Simulation summary

crystal	symmetry	method	V<sub>zz</sub> at the Hg nucleus [×10²¹ V/m²]	Hg quadrupolar asymmetry parameter η<sub>Q</sub>	modulus of the mercury nuclear quadrupole coupling e²Qq/h [MHz]	highest Hg NQR frequency [MHz]
K4HgSb2	R-3m	r2SCAN+rVV10	-65.2	0.00	610	305